Ca1 Ir1 Ni1 (space group Imma), (011) slab, without spin polarization / DFT (PBEsol) / work function 2.83 eV
Hf12 N13 (space group I4/m) / DFT (r2SCAN) / bulk modulus 265 GPa
S1 Tl2 (space group P6₃/mmc) / HSE06+D3 / density 8.36 g/cm³ / energy above competing phases 32 meV/atom; vs observed: S1 Tl2 (R-3): density 8 g/cm³ (288 to 298 K)
LiMg2Pd2 (space group I4/mmm) / DFT (r2SCAN) / volume 16.0 Å³/atom
Cs4 Ge1 O4 (space group C2/c) / the study of doping limits (r2SCAN, against HSE06's band edges) / p-type doping limit above the valence-band top 0.66 eV / n-type doping limit below the conduction-band bottom 0.26 eV
Ir1 S1 Si1 (space group P2₁/c), carriers: holes / HSE06 without spin-orbit coupling, at 300 K / density-of-states mass of the holes in HSE06 without spin-orbit coupling 1.00 mₑ
As1 Hf7 O16 (space group P1) / DFT (r2SCAN) / density 9.79 g/cm³ / energy above competing phases 64 meV/atom / cohesive energy 7.30 eV/atom
Sr6YAl(BO3)6 (space group R-3) / an estimate of Ce³⁺'s light (r2SCAN+U ΔSCF and a learned potential's force constants) / estimated Stokes shift of Ce³⁺ 0.15 eV / estimated width of each of Ce³⁺'s two emission bands at 300 K 168 meV
Au1 In1 Th1 (space group F-43m) / DFT (r2SCAN) / net moment 0.00 μB/atom
Ag8Ru8O27 (space group P1), (100) surface / DFT (r2SCAN) / surface energy 0.72 J/m2
Ca8 O24 Tc1 Ti7 (space group P-1) / DFT (r2SCAN) / shear modulus 110 GPa / Young's modulus 277 GPa
palmierite-type Ba₃Nb₂O₈ / hybrid DFT (HSE06) / computed least direct gap 6.22 eV